CsLiIr4Si3 (space group P4/mmm), (001) surface
functional: DFT-PBE
electron work function: 1.12 eV